Q: What does DFT (PBEsol) give for Cs4SnGeBr12 [R-3m, no. 166] (remark: doubtful)?
A: The harmonic mean of the directional hole effective masses is 1.240 mₑ.

Q: What does vdW-DF-cx give for strontium peroxide [I4/mmm, no. 139]?
A: The harmonic mean of the directional hole effective masses is 2.451 mₑ.

Q: What does optB86b-vdW give for Cs4PCl [P-6m2, no. 187]?
A: The harmonic mean of the directional hole effective masses is 1.688 mₑ.

Task: estimate the AM05 result for a 2D sheet of ordered GeS0.5Se0.5.
Answer: harmonic mean of the directional hole effective masses 0.348 mₑ

Q: What does MS2 give for Ag2AlGaS4 [I-4]?
A: The harmonic mean of the directional hole effective masses is 0.795 mₑ.

Task: estimate the DFT-LDA result for VNbO5 [Pm, no. 6].
Answer: harmonic mean of the directional hole effective masses 2.014 mₑ

Q: What does DFT (PBEsol) give for Li2TaNbO6 [R-3] (+0.5% uniaxial strain along [11-20]) (remark: doubtful)?
A: The harmonic mean of the directional hole effective masses is 1.693 mₑ.

Q: What does PBE+D3(BJ) give for ordered In0.75Ga0.25S [Cm, no. 8]?
A: The harmonic mean of the directional hole effective masses is 0.284 mₑ.

Task: estimate the DFT (PBEsol) result for Mg3Zn5S4Se4 [Pm, no. 6] (+1.5% [010] uniaxial strain, lateral dimensions fixed).
Answer: harmonic mean of the directional hole effective masses 0.385 mₑ, elastic strain energy 1.296 meV per atom and uniaxial stress (tension positive) 1.408 GPa

Task: estimate the rSCAN result for ordered Hf0.6Zr0.4O2 [I4/mmm, no. 139] (remark: doubtful).
Answer: harmonic mean of the directional hole effective masses 0.737 mₑ

Q: What does rev-vdW-DF2 give for matlockite-type SrFBr [P4/nmm] (remark: doubtful)?
A: The harmonic mean of the directional hole effective masses is 1.171 mₑ.

Q: What does DFT (PBEsol) give for PbCaTi2O6 [I-42m] (remark: doubtful)?
A: The harmonic mean of the directional hole effective masses is 1.070 mₑ.

Q: What does DFT (PBE) give for SnGeSiN4 [Pm, no. 6] (+4.5% (100) biaxial strain, out-of-plane dimension fixed)?
A: The harmonic mean of the directional hole effective masses is 1.407 mₑ, the elastic strain energy is 57.92 meV per atom and the average in-plane stress (σxx + σyy)/2 (tensile > 0) is 14.45 GPa.

Q: What does PW91 give for wurtzite MgO [P63mc] (at 6 GPa)?
A: The harmonic mean of the directional hole effective masses is 0.874 mₑ.

Task: estimate the revTPSS result for CsLuZr2O6 [Amm2, no. 38] (P = 1.5 GPa).
Answer: harmonic mean of the directional hole effective masses 1.661 mₑ

Task: estimate the revPBE result for InScAl2Sb4 [Pmm2].
Answer: harmonic mean of the directional hole effective masses 0.327 mₑ